DFT results

formula & case & functional & remark & segregation energy from a substitutional site in bulk Ru (negative if bound) [eV] \\
\hline
Ta at the Σ13 (31-40)[0001] STGB in hcp Ru & solute at the Ru site with the most free volume, 1 atom per 0.83 nm² & r²SCAN & this method missed its lab check & -0.90 \\